Simulation summary

Q: What does TASK on r2SCAN geometries give for H-doped anatase TiO2 (I41/amd) with 1.56% of the O sites substituted (9.1×10²⁰ cm⁻³) (periodic array of neutral dopants, at the undoped r2SCAN lattice, no spin-orbit coupling) (remark: not checked against measurements)?
A: The rigid-band Fermi level above the CBM of the pristine host at the same electron density is 0.302 eV and the N(EF) of the undoped host with rigid bands filled to the same electron concentration is 5.5e+21 per eV per cm³.

Task: estimate the TASK on r2SCAN geometries result for cubic SrTiO3 (Pm-3m) with La on 12.5% of the Sr sites (2.1×10²¹ cm⁻³) (periodic array of neutral dopants, at the undoped r2SCAN lattice, no spin-orbit coupling) (remark: not checked against measurements; forms that distort the whole host were lower).
Answer: Fermi level referenced to the CBM in the charged, jellium-compensated undoped cell with as many conduction electrons 0.210 eV

Q: What does r2SCAN meta-GGA give for Cl-doped In2O3 (Ia-3, 4.8×10²⁰ cm⁻³, 1.04% of O sites substituted) (periodic array of neutral dopants, at the undoped r2SCAN lattice, no spin-orbit coupling) (remark: not checked against measurements)?
A: The Fermi level position above the CBM is 0.842 eV.

Q: What does HSE06 on r2SCAN geometries give for Zn2SnO4 (P4122) doped with 3.1×10^21 cm^-3 F on O sites (6.25% substitution) (periodic array of neutral dopants, site beside 3 Zn and 1 Sn, at the undoped r2SCAN lattice, site symmetry 1, no spin-orbit coupling) (remark: not checked against measurements; another form is close in energy, and other methods may prefer it; the Fermi level is uncertain)?
A: The Fermi level position above the CBM is 1.947 eV.

Task: estimate the TASK on r2SCAN geometries result for MgZnO2 in space group Pmc2₁ doped to 2.6×10²¹ cm⁻³ with F on the O sublattice (6.25% of sites) (ordered alloy, periodic array of neutral dopants, site beside 2 Mg and 2 Zn, at the undoped r2SCAN lattice, site symmetry m, no spin-orbit coupling) (remark: not checked against measurements; another form is close in energy, and other methods may prefer it).
Answer: rigid-band Fermi level above the CBM of the pristine host at the same electron density 1.484 eV and N(EF) of the undoped host with rigid bands filled to the same electron concentration 3.4e+21 per eV per cm³

Q: What does TASK on r2SCAN geometries give for BAs (F-43m) with Ge on 6.25% of the B sites (2.3×10²¹ cm⁻³) (periodic array of neutral dopants, at the undoped r2SCAN lattice, no spin-orbit coupling) (remark: not checked against measurements)?
A: The Fermi level referenced to the CBM in the charged, jellium-compensated undoped cell with as many conduction electrons is 0.468 eV.

Task: estimate the TASK on r2SCAN geometries result for α-Ga2O3 (R-3c) with a 3.12% Si fraction on the Ga sublattice (1.3×10²¹ cm⁻³) (periodic array of neutral dopants, at the undoped r2SCAN lattice, no spin-orbit coupling) (remark: not checked against measurements).
Answer: Fermi level referenced to the CBM in the charged, jellium-compensated undoped cell with as many conduction electrons 1.214 eV

Task: estimate the TASK on r2SCAN geometries result for 2H-CdS (P6₃mc) with Al substituting for 2.78% of the Cd, 5.5×10²⁰ cm⁻³ (periodic array of neutral dopants, at the undoped r2SCAN+rVV10 lattice, no spin-orbit coupling) (remark: not checked against measurements).
Answer: rigid-band Fermi level above the CBM of the pristine host at the same electron density 0.822 eV and N(EF) of the undoped host with rigid bands filled to the same electron concentration 1.3e+21 per eV per cm³

Q: What does LAK on r2SCAN geometries give for Sb-doped Si3Ge (P-4m2, 1.04% of Si sites substituted, 3.8×10²⁰ cm⁻³) (ordered alloy, periodic array of neutral dopants, site beside 2 Si and 2 Ge, at the undoped r2SCAN lattice, site symmetry mm2, no spin-orbit coupling) (remark: not checked against measurements; another form is close in energy, and other methods may prefer it)?
A: The rigid-band Fermi level above the CBM of the pristine host at the same electron density is 0.268 eV and the N(EF) of the undoped host with rigid bands filled to the same electron concentration is 3.2e+21 per eV per cm³.

Task: estimate the TASK on r2SCAN geometries result for As-doped Si3Ge (P-4m2, 0.521% of Si sites substituted, 1.9×10²⁰ cm⁻³) (ordered alloy, periodic array of neutral dopants, site beside 2 Si and 2 Ge, at the undoped r2SCAN lattice, site symmetry mm2, no spin-orbit coupling) (remark: not checked against measurements; another form is close in energy, and other methods may prefer it).
Answer: rigid-band Fermi level above the CBM of the pristine host at the same electron density 0.267 eV and N(EF) of the undoped host with rigid bands filled to the same electron concentration 1.8e+21 per eV per cm³

Q: What does r2SCAN meta-GGA give for Ti-doped α-Ga2O3 (space group R-3c), 1.56% Ti on the Ga sublattice, 6.5×10²⁰ cm⁻³ (periodic array of neutral dopants, at the undoped r2SCAN lattice, site symmetry 1, no spin-orbit coupling) (remark: not checked against measurements; another form is close in energy, and other methods may prefer it; dopant states pin the Fermi level, so the carrier count is an estimate)?
A: The rigid-band Fermi level above the CBM of the pristine host at the same electron density is 0.253 eV and the N(EF) of the undoped host with rigid bands filled to the same electron concentration is 5e+20 per eV per cm³.

Q: What does LAK on r2SCAN geometries give for S-substituted GaP (F-43m, 1.56% S occupancy on the P site, 3.9×10²⁰ cm⁻³) (periodic array of neutral dopants, at the undoped r2SCAN lattice, no spin-orbit coupling) (remark: not checked against measurements)?
A: The rigid-band Fermi level above the CBM of the pristine host at the same electron density is 0.138 eV and the N(EF) of the undoped host with rigid bands filled to the same electron concentration is 4.5e+21 per eV per cm³.

Task: estimate the TASK on r2SCAN geometries result for I-substituted ZnSe (F-43m, 1.56% I occupancy on the Se site, 3.4×10²⁰ cm⁻³) (periodic array of neutral dopants, at the undoped r2SCAN lattice, no spin-orbit coupling) (remark: not checked against measurements).
Answer: rigid-band Fermi level above the CBM of the pristine host at the same electron density 0.766 eV and N(EF) of the undoped host with rigid bands filled to the same electron concentration 9.4e+20 per eV per cm³

Q: What does TASK on r2SCAN geometries give for MgZnO2 in space group Pmc2₁ doped to 1.3×10²¹ cm⁻³ with Nb on the Zn sublattice (6.25% of sites) (ordered alloy, periodic array of neutral dopants, at the undoped r2SCAN lattice, no spin-orbit coupling) (remark: not checked against measurements)?
A: The rigid-band Fermi level above the CBM of the pristine host at the same electron density is 1.021 eV and the N(EF) of the undoped host with rigid bands filled to the same electron concentration is 2.3e+21 per eV per cm³.

Q: What does HSE06 on r2SCAN geometries give for Zn2SnO4 (P4122) with In on 6.25% of the Zn sites (1.5×10²¹ cm⁻³) (periodic array of neutral dopants, site beside 6 O, at the undoped r2SCAN lattice, site symmetry 2, no spin-orbit coupling) (remark: not checked against measurements; another form is close in energy, and other methods may prefer it)?
A: The Fermi level position above the CBM is 1.435 eV.

Q: What does LAK on r2SCAN geometries give for InGaZnO4 (space group R3m) with 6.25% Y substitution on the Zn sublattice (7.7×10²⁰ cm⁻³) (crystal with Ga and Zn in separate layers, periodic array of neutral dopants, at the undoped r2SCAN lattice, no spin-orbit coupling) (remark: not checked against measurements)?
A: The Fermi level position above the CBM is 0.954 eV.